At the r2SCAN level, the 99Ru nuclear gamma resonance (NGR) spectrum of RuFeCaAs2 (I-4m2, tetragonal) shows a δ_IS (Ru, rel. to Ru metal) of -0.49 mm/s, a signed quadrupole coupling constant (QCC) of Ru of 0.26 mm/s, an electric field gradient (EFG) V_zz at ruthenium nuclei of 3.31 ×10²¹ V/m² and an electric field gradient asymmetry η at the ruthenium nucleus of 0.11.
At the r2SCAN level, HfTi2Ni9 (P4/mmm) shows an unscreened free-carrier plasma energy ħω_p of 2.18 eV, a minimum unscreened plasma energy over polarizations of 1.60 eV, an energy of the lowest plasmon mode of 15.31 eV, an α_s (opaque sample) of 38 %, a visible transmittance T_vis at a film thickness of 10 nm of 9 % and a hyperbolic window width of 0.00 eV.
According to r2SCAN+rVV10 shifted to the HSE06 gap, Ce3Ba2S8 (C2/m, monoclinic) has an index of refraction for 589 nm light polarized perpendicular to the bc-plane of 2.54, an index of refraction along c at a wavelength of 589 nm of 2.77 and a refractive index n_b at 589 nm of 2.88.
According to r2SCAN+rVV10, Cs3Ag2I2Br3 (I4/mmm) has a formation energy from the elements of -1.28 eV atom⁻¹.
According to r2SCAN+rVV10 shifted to the HSE06 gap, C16H24Br4N2Zn (P1, triclinic) has a direct absorption edge (α = 1 μm⁻¹) of 4.24 eV, a calculated absorption onset relative to the band gap of 0.07 eV, a direct absorption edge (α = 10 μm⁻¹) of 4.38 eV, a direct contribution to the absorption coefficient at 589 nm of 0.00 per μm and an ideal solar cell efficiency for a 0.5 μm thick absorber with direct absorption only of 0.0 %.
According to r2SCAN, Ni6Sc12Te (Im-3, cubic) has an electric field gradient (EFG) V_zz at scandium nuclei of 2.90 ×10²¹ V/m², an electric field gradient asymmetry η at the scandium nucleus of 0.95, a magnitude of the Sc quadrupole coupling constant of 15.4 MHz, a highest Sc NQR frequency of 2.99 MHz, an electric field gradient (EFG) V_zz at nickel nuclei of -8.71 ×10²¹ V/m² and an electric field gradient asymmetry η at the nickel nucleus of 0.98.
According to r2SCAN, Pd3TiSc2 (Cmmm, orthorhombic) has a λ_dip (reflectance) of 390 nm and a reflectance at the dip minimum of 32 %.
At the r2SCAN level, Eu2Mo3O12 (C2/c) shows an electron DOS effective mass of 15 mₑ, an electron effective density of states (Nc) at 300 K of 1.4e+21 cm⁻³, a separation between the lowest conduction band and the next one of the same spin of 0.00 eV, a separation between the spin-up and spin-down conduction band minima of 3.16 eV, an effective mass of a hole (m*_h) of 10 mₑ and a m*_DOS,h of 7.3 mₑ.
According to r2SCAN+rVV10, IrBiF8 (P2_1/m, monoclinic) has a second-order elastic constant C44 of 11.9 GPa, a second-order elastic constant C55 of 14.1 GPa, a second-order elastic constant C66 of 9.8 GPa, a second-order elastic constant C15 of 6.5 GPa, a second-order elastic constant C25 of 2.8 GPa and a second-order elastic constant C35 of 0.0 GPa.
According to r2SCAN, YAgSn (P-62m) has a closest Ag–Sn contact distance of 2.84 Å and a closest Y–Sn contact distance of 3.14 Å.
At the HSE06 level, NbAlSr4O8 (P2_1/c, monoclinic) shows a calculated VBM–CBM gap of 4.61 eV.
According to r2SCAN, Nb5Ta5Ti2 (C2/m, monoclinic) has a DOS(E_F) of 1.42 per eV per atom.